Simulation summary

Task: estimate the SevenNet-0 (machine-learned potential) result for ordered NbAs₀.₅P₀.₅ (space group Imm2) (-1% [001] uniaxial strain).
Answer: elastic strain energy 0.683 meV/atom and tension-positive uniaxial stress -1.282 GPa

Task: estimate the r²SCAN result for a 2D sheet of CrCl₃ (chromium chloride).
Answer: highest spin moment of any atom 2.960 μB

Task: estimate the HSE06@PBE result for CO₂ (space group C2/c).
Answer: computed band gap 9.20 eV

Q: What does GGA-PBE give for lithium niobite (LiNbO₂) ((0001)-plane biaxial strain: +3%, cell clamped out of plane)?
A: The computed direct band gap is 1.517 eV.